DFT results

rev-vdW-DF2 predicts that adsorbed CH3C(O)NCH on Ir(111) has a shortest bond from adsorbate C to surface Ir of 2.01 Å, a shortest bond from adsorbate N to surface Ir of 2.09 Å, a shortest bond from adsorbate O to surface Ir of 2.15 Å, a longest C-H bond length within the adsorbate of 1.10 Å, a longest C-N bond length within the adsorbate of 1.40 Å and a C-C bond length within the adsorbate of 1.49 Å.